Calculated properties

F on O's site in amorphous InGaZnO4 (at an O site originally bonded to Zn at 1.97 Å, In at 2.06 Å, In at 2.20 Å, In at 2.21 Å) was studied in HISS (remark: a learned potential made the glass; not checked against measurements; one site in one model; the ion has left its site, so it's more like an interstitial near a neutral vacancy), where its (-/+) level's depth below the conduction band minimum equals 0.34 eV.
Within HSE06, (O<sub>2</sub>)_i in a-GaZnO (Ga:Zn = 5:1) (at a site beside a void where it rests at charge 0 as a triplet O2 molecule, with O bonded to no metal, and O bonded to no metal) (remark: a learned potential made the glass; not checked against measurements, and a related check on crystals missed; one site in one model) is found to have a (2-/0) level's depth below the conduction band minimum of 0.83 eV, a (-/0) level's depth below the conduction band minimum of 1.07 eV and a (2-/-) level's depth below the conduction band minimum of 0.59 eV.
Within HSE06, an interstitial O2 molecule in amorphous In-Zn oxide (In:Zn = 1:5) (at a site beside a void where it rests at charge 0 as a triplet O2 molecule, with O bonded to Zn at 2.35 Å, Zn at 2.46 Å, and O bonded to Zn at 2.43 Å) (remark: a learned potential made the glass; not checked against measurements, and a related check on crystals missed; one site in one model) is found to have a (2-/0) level's depth below the conduction band minimum of 0.65 eV, a (-/0) level's depth below the conduction band minimum of 0.71 eV and a (2-/-) level's depth below the conduction band minimum of 0.60 eV.
Within r2SCAN, interstitial O in amorphous In-Ga-Zn oxide (In:Ga:Zn = 3:1:1) (at a site where it rests at charge 0 as a peroxide ion, with O bonded to Zn at 2.00 Å, In at 2.19 Å, In at 2.21 Å, and O bonded to In at 2.33 Å, In at 2.42 Å, Zn at 2.50 Å, In at 2.55 Å) (remark: a learned potential made the glass; not checked against measurements, and a related check on crystals missed; the RPA puts such levels lower in energy; one site in one model) is found to have a (2-/0) level's depth below the conduction band minimum of 0.48 eV.
self-trapped holes (a peroxide at charge +2) in amorphous In-Ga-Zn oxide (In:Ga:Zn = 1:1:4) (on atoms within a few Å of an O site at the top of the valence band, originally bonded to Zn at 1.87 Å, Zn at 1.94 Å, Zn at 1.96 Å) was studied in r2SCAN (remark: a learned potential made the glass; not checked against measurements, and a related check on crystals missed; one site in one model), where its (0/2+) level's depth below the conduction band minimum equals 1.21 eV and its (0/2+) level relative to the valence band maximum equals 0.05 eV.
Within DD-PBE0, interstitial H in amorphous In-Ga-O with an In/Ga atomic ratio of 3/1 (mean over samples) (remark: a learned potential made the glass; not checked against measurements; some of its traps are shallow in r2SCAN, and may ionise in a larger cell) is found to have a (+1/-1) charge transition level below the conduction band minimum, between the most stable site of each charge state of -0.51 eV.
Within HSE06 (relaxed in HSE06), interstitial oxygen in amorphous indium gallium zinc oxide (In:Ga:Zn = 4:1:1) (at a site where it rests at charge 0 as a peroxide ion, with O bonded to In at 2.21 Å, In at 2.24 Å, and O bonded to In at 2.16 Å, In at 2.19 Å, In at 2.36 Å) (remark: a learned potential made the glass; not checked against measurements, and a related check on crystals missed; one site in one model; includes a lasting rearrangement of the glass) is found to have a (-/0) level's depth below the conduction band minimum of 0.27 eV, a (2-/-) level's depth below the conduction band minimum of 1.09 eV, a (-/0) level relative to the valence band maximum of 1.99 eV and a (2-/-) level relative to the valence band maximum of 1.17 eV.
Within DD-PBE0, substitutional N at the O site in a-InGaZnO with In:Ga:Zn = 2:1:3 (at an O site originally bonded to Ga at 1.87 Å, Zn at 1.97 Å, Zn at 2.02 Å, Zn at 2.20 Å) (remark: a learned potential made the glass; not checked against measurements, and a related check on crystals missed; a single hole may be bound too weakly; one site in one model) is found to have a (0/+) level's depth below the conduction band minimum of 1.09 eV, a (-/0) level's depth below the conduction band minimum of 1.12 eV, a (0/+) level relative to the valence band maximum of 1.92 eV and a (-/0) level relative to the valence band maximum of 1.89 eV.
interstitial hydrogen in amorphous indium gallium zinc oxide (In:Ga:Zn = 5:1:3) (168-atom sample no. 3) was studied in r2SCAN (remark: a learned potential made the glass; not checked against measurements; the RPA puts such levels lower in energy), where its +1/-1 charge-state transition level measured downward from the CBM (each charge at its preferred site, non-hydride configurations excluded at -1) equals -1.44 eV.
a-In<sub>2</sub>O<sub>3</sub> with interstitial H (180-atom sample no. 5) was studied in DD-PBE0 (remark: a learned potential made the glass; not checked against measurements), where its +1/-1 charge-state transition level measured downward from the CBM (each charge at its preferred site, non-hydride configurations excluded at -1) equals -1.11 eV and its (+1/-1) charge transition level below the conduction band minimum, between the most stable site of each charge state equals -0.73 eV.
nitrogen incorporated in place of oxygen in an amorphous In-Ga-O network (In-to-Ga ratio of 1 to 2) (mean over sites) was studied in r2SCAN (remark: a learned potential made the glass; not checked against measurements, and a related check on crystals missed; a single hole may be bound too weakly), where its (0/+) level's depth below the conduction band minimum equals 0.89 eV, its (-/0) level's depth below the conduction band minimum equals 0.84 eV, its (0/+) level relative to the valence band maximum equals 0.96 eV and its (-/0) level relative to the valence band maximum equals 1.00 eV.
Within r2SCAN, a peroxide defect (q = +2) formed by hole self-trapping in amorphous Ga-Zn oxide with Ga:Zn = 1:2 (on atoms within a few Å of an O site at the top of the valence band, originally bonded to Zn at 1.86 Å, Zn at 1.87 Å, Zn at 1.87 Å) (remark: a learned potential made the glass; not checked against measurements, and a related check on crystals missed; one site in one model; the holes would rather be in the valence band) is found to have a (0/2+) level's depth below the conduction band minimum of 2.15 eV and a (0/2+) level relative to the valence band maximum of -0.82 eV.